r²SCAN gives an O atom (bonded to 1 In and 2 Ga; 3.14 Å from the defect) at interstitial H (charge -1; as H on metal; nearest metals In at 1.7 Å, In at 3.1 Å, In at 3.2 Å, Ga at 3.4 Å and Ga at 3.5 Å) in amorphous In-Ga-Zn oxide (In:Ga:Zn = 2:2:1) (remark: not checked against measurements; a learned potential made the glass; usually not the lowest form at this charge; includes a lasting rearrangement of the glass; without the cell's charged background, about 0.2 eV higher per unit of positive charge; with the core hole its sign may differ) an O 1s XPS binding energy shift (initial-state approximation) referenced to the mean of all O sites in the defect-free film of 0.33 eV and an O 1s binding energy shift in the initial-state approximation, relative to the same atom without the defect of -0.21 eV.
r²SCAN predicts that an O atom (bonded to 4 In; 2.74 Å from the defect) at an O vacancy holding one H (charge +1; as H on metal; the missing O was bonded to 3 In and 1 Zn; nearest metals In at 1.9 Å, Zn at 2.0 Å, In at 2.5 Å, In at 3.1 Å and Zn at 3.5 Å) in In-Ga-Zn oxide (amorphous, 4:2:3 metal atomic ratio) (remark: not checked against measurements; a learned potential made the glass; without the cell's charged background, about 0.2 eV higher per unit of positive charge; with the core hole its sign may differ) has an O 1s XPS binding energy shift (initial-state approximation) referenced to the mean of all O sites in the defect-free film of 0.03 eV and an O 1s binding energy shift in the initial-state approximation, relative to the same atom without the defect of -0.09 eV.
r²SCAN predicts that an O atom (bonded to 4 Zn; 3.26 Å from the defect) at an O vacancy (charge 0; the missing O was bonded to 2 Ga and 2 Zn; nearest metals Zn at 1.7 Å, Ga at 1.8 Å, Ga at 1.8 Å, Zn at 2.6 Å and Zn at 3.1 Å) in amorphous Ga-Zn oxide (Ga:Zn = 1:1) (remark: not checked against measurements; a learned potential made the glass; with the core hole its sign may differ) has an O 1s XPS binding energy shift (initial-state approximation) referenced to the mean of all O sites in the defect-free film of 0.31 eV and an O 1s binding energy shift in the initial-state approximation, relative to the same atom without the defect of 0.19 eV.
r²SCAN predicts that an O atom (of a hydroxyl; neighbours Ga at 1.88 Å (which has 5 O), Ga at 2.08 Å (6 O); H at 0.968 Å; 0.97 Å from the defect) at interstitial H (charge -1; as a hydroxyl; nearest metals Ga at 2.4 Å, Ga at 2.4 Å, Ga at 2.8 Å, Ga at 3.2 Å and Ga at 3.4 Å) in am-Ga₂O₃ (remark: not checked against measurements; a learned potential made the glass; metals trap two of the electrons, and in HSE06 such forms are almost never as stable as charge +1; includes a lasting rearrangement of the glass; without the cell's charged background, about 0.2 eV higher per unit of positive charge; with the core hole its sign may differ) has an O 1s XPS binding energy shift (initial-state approximation) referenced to the mean of all O sites in the defect-free film of 0.29 eV and an O 1s binding energy shift in the initial-state approximation, relative to the same atom without the defect of 0.23 eV.
r²SCAN predicts that an O atom (bonded to 3 In and 1 Ga; 3.10 Å from the defect) at an O vacancy holding two H (charge 0; as two H on metals; the missing O was bonded to 2 In and 1 Zn; nearest metals In at 2.0 Å, In at 2.1 Å, Zn at 2.2 Å, Ga at 2.9 Å and Zn at 3.3 Å) in a-InGaZnO₄ model prepared by cooling at 3 K/ps (remark: not checked against measurements; a learned potential made the glass; with the core hole its sign may differ) has an O 1s XPS binding energy shift (initial-state approximation) referenced to the mean of all O sites in the defect-free film of 0.27 eV and an O 1s binding energy shift in the initial-state approximation, relative to the same atom without the defect of 0.02 eV.
r²SCAN gives an O atom (bonded to 3 In and 1 Ga; 3.84 Å from the defect) at interstitial H (charge -1; as H on metal; nearest metals Ga at 1.6 Å, In at 2.5 Å, In at 2.7 Å, Ga at 3.2 Å and Ga at 3.3 Å) in In-Ga-Zn oxide (amorphous, 3:2:1 metal atomic ratio) (remark: not checked against measurements; a learned potential made the glass; usually not the lowest form at this charge; includes a lasting rearrangement of the glass; without the cell's charged background, about 0.2 eV higher per unit of positive charge; with the core hole its sign may differ) an O 1s XPS binding energy shift (initial-state approximation) referenced to the mean of all O sites in the defect-free film of 0.61 eV and an O 1s binding energy shift in the initial-state approximation, relative to the same atom without the defect of -0.06 eV.
r²SCAN predicts that an O atom (bonded to 1 In and 2 Ga; 2.69 Å from the defect) at an O vacancy holding one H (charge +1; as H on metal; the missing O was bonded to 3 In; nearest metals In at 2.0 Å, In at 2.1 Å, In at 2.5 Å, Ga at 3.2 Å and In at 3.5 Å) in a-In-Ga-O (cation ratio In:Ga = 1:1) (remark: not checked against measurements; a learned potential made the glass; without the cell's charged background, about 0.2 eV higher per unit of positive charge; with the core hole its sign may differ) has an O 1s XPS binding energy shift (initial-state approximation) referenced to the mean of all O sites in the defect-free film of 0.56 eV and an O 1s binding energy shift in the initial-state approximation, relative to the same atom without the defect of 0.18 eV.
r²SCAN predicts that an O atom (bonded to 3 Ga; 3.39 Å from the defect) at an O vacancy holding one H (charge -1; as H on metal; the missing O was bonded to 2 Ga and 1 Zn; nearest metals Ga at 1.2 Å, Ga at 1.8 Å, Zn at 2.5 Å, Ga at 3.3 Å and Ga at 3.3 Å) in a-Ga-Zn-O (cation ratio Ga:Zn = 5:1) (remark: not checked against measurements; a learned potential made the glass; metals trap two of the electrons, and in HSE06 such forms are almost never as stable as charge +1; without the cell's charged background, about 0.2 eV higher per unit of positive charge; with the core hole its sign may differ) has an O 1s XPS binding energy shift (initial-state approximation) referenced to the mean of all O sites in the defect-free film of 0.29 eV and an O 1s binding energy shift in the initial-state approximation, relative to the same atom without the defect of -0.04 eV.